Calculated properties

r²SCAN+rVV10 run on hydroxylated m-HfO₂(1̄11) surface with terminal OH, bridging OH and H₂O coverages of 2.3, 2.3 and 2.3 nm⁻², Cl atom (bonded to Mo; accepting 2 H bonds from O) of intact adsorbed MoO2Cl2, at a coverage of 0.76/nm² (remark: a bond of the surface opens) finished: Cl-Mo bond distance = 2.55 angstrom, shortest H···acceptor distance among hydrogen bonds accepted from O = 2.05 angstrom, vertical offset Δz from the highest non-H atom of the pre-adsorption surface = 0.8 angstrom